First-principles data

Task: estimate the rev-vdW-DF2 result for inward hopping of N atoms at the RuAl(110) surface with Al/Ru termination (1.3 N/nm², most stable surface site → most stable subsurface site within the top 2.15 Å) (remark: not checked against measurements).
Answer: overall energy barrier without zero-point correction 1.44 eV, shift in activation energy due to zero-point vibrations -0.01 eV and pre-exp. factor (300 °C) 6.2e+12 s⁻¹

Q: What does DFT-r2SCAN give for Os on a lattice site in Nb (niobium) (Im3̄m) (remark: not checked against measurements)?
A: The E_sol(Os) vs. bulk Os is -1.27 eV.

Task: estimate the HSE06-D3(BJ)//r2SCAN+rVV10 result for the etch step (*Si)2SiCl2 + H(g) → (*Si)SiHCl2 + *Si• (H• breaking the Si-Si back bond; once the site has reacted with 1 Cl2) on Si0.5Ge0.5(100)-(2×1), with one Cl on each dimer atom (at a site with one Si that starts bonded to Cl at 2.04, Cl at 2.06, Si at 2.33 and Si at 2.33 Å, whose 2.33 Å bond breaks, 1.22 nm² cell) (remark: includes the strain of a crowded layer; its k-points omit Γ, so the gap may be too wide; one random arrangement of the alloy).
Answer: calculated thin-slab bandgap (before the etch step, surface states included) 1.84 eV, pre-reaction highest occupied energy level of the slab with respect to vacuum -6.56 eV, E_LUMO (slab, before reaction, vs. vacuum) -4.72 eV, calculated HOMO–LUMO gap of the thin slab after the step (including surface states, any gaseous product removed) 1.27 eV, top of the slab's occupied states relative to vacuum at the end of the step, with any evolved gas removed -6.13 eV and lowest unoccupied energy level of the slab relative to vacuum after the reaction step and removal of any gaseous product -4.86 eV

Q: What does HSE06 on r2SCAN geometries give for an O atom (bonded to 3 In at 2.08 to 2.16 Å) in amorphous In-Ga-Zn oxide (In:Ga:Zn = 3:2:1) (defect-free, quenched sample 3) (remark: such values missed their lab check; a learned potential made the glass)?
A: The oxygen-17 quadrupolar coupling C_Q is 5.18 MHz.

Task: estimate the DFT-r2SCAN result for a Zn atom (bonded to 3 O and 1 H; to 4 O without the defect; 1.66 Å from the defect) at an O vacancy holding one H (charge -1; as H on metal; the missing O was bonded to 1 In, 1 Ga and 2 Zn; nearest metals Zn at 1.8 Å, Zn at 1.9 Å, Ga at 2.1 Å, In at 2.4 Å and In at 3.4 Å) in amorphous indium gallium zinc oxide with an atomic ratio of In:Ga:Zn = 2:3:1 (remark: not checked against measurements; a learned potential made the glass; metals trap two of the electrons, and in HSE06 such forms are almost never as stable as charge +1; without the cell's charged background, about 0.2 eV higher per unit of positive charge; with the core hole its sign may differ).
Answer: initial-state Zn 1s core-level shift (CLS) from the mean Zn binding energy in the defect-free film 0.62 eV and Zn 1s binding energy shift in the initial-state approximation, relative to the same atom without the defect 0.76 eV

Task: estimate the PBEsol on r2SCAN geometries result for an extra Sr atom in amorphous AlN (mean over cells' lowest sites) (remark: not checked against measurements; a learned potential made the glass; charge or spin leaves the guest in some cells; a charge between them is left out, as it didn't stay on the guest).
Answer: E(0/+2) - E_VBM 1.69 eV

Q: What does LAK on r2SCAN geometries give for an In atom (bonded to 5 O; 3.29 Å from the defect) at interstitial H (charge -1; as H on metal; nearest metals Zn at 1.7 Å, In at 2.0 Å, Zn at 2.8 Å, In at 3.3 Å and Zn at 3.4 Å) in amorphous indium gallium zinc oxide with an atomic ratio of In:Ga:Zn = 1:1:4 (remark: such values missed their lab check, which had only other elements; a learned potential made the glass; usually not the lowest form at this charge; the sign means little, as η is near 1)?
A: The C_Q(¹¹⁵In) is -168 MHz.

Q: What does r2SCAN+rVV10 give for a shorted capacitor of wurtzite Ga0.67Sc0.33N (0001) between Au(111) electrodes (8 cation planes thick, ordered alloy with zigzag chains of the rarer cation, fcc Au strained to fit the film, abrupt single-domain model) (remark: this method missed its lab check; includes any change in the interface's bonding)?
A: The switching-induced shift of the electron injection barrier (P away from minus toward the electrode) is 0.55 eV and the screening length λ_eff is 0.022 angstrom.